First-principles data

With GFN1-xTB (tight binding), we obtain for W3MoSe8 (space group Pmm2) (+1.5% biaxial strain in the (010) plane) a mean atomic volume of 19.5 Å³ per atom.
Calculations on TiNbMo2 (space group Imm2, no. 44) (-1.6% uniaxial strain along [100]) with PBEsol yield a mean atomic volume of 15.8 Å³ per atom.
Calculations on KYHf2Se6 (space group Amm2, no. 38) with PET-OMat-S (machine-learned potential) yield a mean atomic volume of 29.0 Å³ per atom.
With PBE, we obtain for LuInGa2O6 (space group P-3m1, no. 164) a mean atomic volume of 12.3 Å³ per atom.